Simulation summary

WMo2 [Fmmm], (001) surface, 6.6 Å film by DFT-PBE => density of states within about 0.2 eV of the Fermi energy 0.939 states/eV per atom